Calculations on the etch step *TaCl3 + *Cl → TaCl4(g) (the Ta is an adatom, and takes Cl from the terrace) on Ta(110) with 4.9 Cl/nm² on the terrace (1.23 nm² cell) with r2SCAN+rVV10 yield a tantalum-chlorine distance in the transition-state geometry, for the bond that forms of 2.82 Å, a r‡(Ta-Cl), shorter of two cleaved bonds of 3.18 Å, a Ta–Cl distance at the saddle point, longer of two bonds broken by the reaction of 4.45 Å and an ω_imag at the TS, lower bound on its absolute value of 55 cm-1.